First-principles data

| Formula | Symmetry | Case | Theory | Remark | Result |
|---|---|---|---|---|---|
| GaAlSe3 | - | sheet | r2SCAN meta-GGA | - | ionization potential 6.5 eV |
| Hf3CSb | Cmcm | (100) face, 5.2 Å film | DFT (PBEsol) | - | work function 3.7 eV |
| La3AuGa3Ge2 | P-62m | (10-10) face, 6.3 Å film | HSE06 hybrid DFT | - | work function 2.6 eV |
| RbBiF6 | R-3 | (11-20) face, 15.7 Å film | TM | doubtful: it includes the strain energy of another functional's geometry | surface energy 0.2 J/m² |
| Ta6Nb | R-3 | (10-10) surface, 10.6 Å film | DFT (PBEsol) | - | work function 4.4 eV |
| U4ReOsAl6 | P-3m1 | (10-10) surface, 9.0 Å film | DFT (PBEsol) | - | work function 3.7 eV |
| Cs2MoOF5 | I4mm | (100) face, 12.9 Å film | HSE06 hybrid DFT | - | surface energy 0.1 J/m² |
| Ag12InSn3 | P4/mmm | Sn_i^×, 32-atom cell, from the pure elements | DFT (PBEsol) | doubtful | defect formation energy 3.0 eV |
| Ni3Si4 | R-3m | (11-20) face, 9.0 Å film | OFR2 | - | density of states within about 0.2 eV of the Fermi level 0.355 states/eV per atom |
| ordered Cd0.8Hg0.2Se | R3m | - | HSEsol | - | computed band gap 0.8 eV |
| Zr2B | R-3m | C_B, 1 in 8 | DFT (PBEsol) | - | substitution energy 1.3 eV |
| ordered Rb0.5Li0.5Cl | Cmcm | - | N12-SX | - | computed widest gap near the Fermi level 6.526 eV; computed gap between filled and empty levels 6.526 eV |
| AgSbS2 | P4mm | (100) face, 5.5 Å film | WC | doubtful: it includes the strain energy of another functional's geometry | surface energy 0.2 J/m² |
| rutile GeO2 | - | Pb_Ge, 1 in 8 | AM05 | doubtful: it includes the strain energy of another functional's geometry | substitution energy 3.5 eV |
| CsMgKTe2 | C2/m | - | DFT (PBEsol) | - | bulk modulus 13 GPa |
| W2Co3Pt4 | C2/m | (110) surface, 10.3 Å film | HSEsol | doubtful | work function 4.5 eV |
| Sn4BiTe5 | I4/m | S_Te (next to 1 Bi and 5 Sn), 1 in 15 | HSE06 hybrid DFT | - | substitution energy -0.1 eV |
| Pb2Sn2S3Se | R-3m | (10-10) face, 4.8 Å film | HISS | - | computed smallest direct gap 0.953 eV |
| Sr2MgAu3Al4 | P-4m2 | - | HISS | - | density of states within about 0.4 eV of the Fermi level 0.404 states/eV per atom |
| Zn6SeTe5 | Pm | Zn_Te^× (site 2 of 5), 24-atom cell, from the pure elements | DFT-LDA | doubtful: it includes the strain energy of another functional's geometry | defect formation energy 3.5 eV |
| AgZn2MnS4 | I-42m | Br_S, 1 in 16 | DFT (PBEsol) | - | lattice constant a 5.370 Å; lattice constant c 11.21 Å; mean distance from the doped site to its 4 nearest neighbours 2.656 Å; change in volume per atom 2.168 % |
| Sc3O | P6_322 | (11-20) face, 11.1 Å film | r2SCAN meta-GGA | - | density of states within about 0.2 eV of the Fermi level 1.128 states/eV per atom |
| Sc2AlNbO7 | Cm | Vac_O^× (site 4 of 5), 33-atom cell, from the pure elements | MACE-MPA-0 (machine-learned potential) | - | defect formation energy 6.1 eV |
| IrRh2Al8 | P1 | - | DFT (PBEsol) | - | density of states within about 0.4 eV of the Fermi level 0.329 states/eV per atom |